DFT results

| compound | space group | case | method | remark | ¹¹⁹Sn isotropic hyperfine parameter [MHz] | anisotropic part (A∥ − a)/2 of the ¹¹⁹Sn hyperfine interaction [MHz] |
|---|---|---|---|---|---|---|
| rutile tin(IV) oxide | P4₂/mnm, tetragonal | iron at the tin position, charge +1, spin 3/2, about D2h symmetry, nucleus: Sn with 6 O at 2.05 to 2.12 Å, 3.69 Å from the atom with the most spin, mean of 4 alike | PBEsol on HSE06 geometries | the ground state is unsure; the isotropic part lacks core polarization | 4.22 | -0.47 |